Computed values

trigonal CdZnTeSe (P3m1) was studied in r²SCAN+rVV10, where its Pugh ratio (K/G) equals 2.82, its speed of sound (longitudinal) equals 3.60 km s⁻¹, its S-wave velocity VS equals 1.77 km s⁻¹, its average speed of sound equals 1.99 km s⁻¹, its Debye temperature TD equals 194 K and its lower limit of lattice thermal conductivity equals 0.43 W m-1 K-1.
MgAl2S4 (Pnma) was studied in r2SCAN meta-GGA, where its Pugh ratio (K/G) equals 1.85, its speed of sound (longitudinal) equals 6.94 km s⁻¹, its S-wave velocity VS equals 3.89 km s⁻¹, its average speed of sound equals 4.33 km s⁻¹, its Debye temperature TD equals 481 K and its lower limit of lattice thermal conductivity equals 1.1 W m-1 K-1.
Within r2SCAN meta-GGA, hexagonal Ca3PdAl3Si2 (calcium palladium aluminum silicide) (P-62m) (remark: metallic, and in good metals electrons carry most of the heat) is found to have a Pugh ratio (K/G) of 1.35, a speed of sound (longitudinal) of 6.66 km s⁻¹, a S-wave velocity VS of 4.07 km s⁻¹, an average speed of sound of 4.49 km s⁻¹, a Debye temperature TD of 492 K and a lower limit of lattice thermal conductivity of 1.1 W m-1 K-1.
Within r²SCAN+rVV10, triclinic C20H28Ag2N4O10S2 (P-1) is found to have a Pugh ratio (K/G) of 2.77, a speed of sound (longitudinal) of 3.50 km s⁻¹, a S-wave velocity VS of 1.73 km s⁻¹, an average speed of sound of 1.94 km s⁻¹, a Debye temperature TD of 272 K and a lower limit of lattice thermal conductivity of 0.86 W m-1 K-1.
orthorhombic ErCoO3 (erbium cobalt oxide) (Pnma) was studied in r²SCAN+U, where its Pugh ratio (K/G) equals 1.98, its speed of sound (longitudinal) equals 6.50 km s⁻¹, its S-wave velocity VS equals 3.57 km s⁻¹, its average speed of sound equals 3.98 km s⁻¹, its Debye temperature TD equals 549 K and its lower limit of lattice thermal conductivity equals 1.6 W m-1 K-1.
orthorhombic Ag2GaS3 (silver gallium sulfide) (Imm2) was studied in r2SCAN meta-GGA (remark: metallic, and in good metals electrons carry most of the heat), where its Pugh ratio (K/G) equals 4.04, its speed of sound (longitudinal) equals 4.20 km s⁻¹, its S-wave velocity VS equals 1.81 km s⁻¹, its average speed of sound equals 2.05 km s⁻¹, its Debye temperature TD equals 218 K and its lower limit of lattice thermal conductivity equals 0.56 W m-1 K-1.
Within r²SCAN+U, orthorhombic MnIn2TeO8 (Cmmm) is found to have a Pugh ratio (K/G) of 2.19, a speed of sound (longitudinal) of 6.72 km s⁻¹, a S-wave velocity VS of 3.58 km s⁻¹, an average speed of sound of 4.00 km s⁻¹, a Debye temperature TD of 524 K and a lower limit of lattice thermal conductivity of 1.5 W m-1 K-1.
Within r2SCAN meta-GGA, cubic La3Ru4Ge4 (lanthanum ruthenium germanide) (I-43m) (remark: metallic, and in good metals electrons carry most of the heat) is found to have a Pugh ratio (K/G) of 2.94, a speed of sound (longitudinal) of 4.79 km s⁻¹, a S-wave velocity VS of 2.31 km s⁻¹, an average speed of sound of 2.60 km s⁻¹, a Debye temperature TD of 283 K and a lower limit of lattice thermal conductivity of 0.70 W m-1 K-1.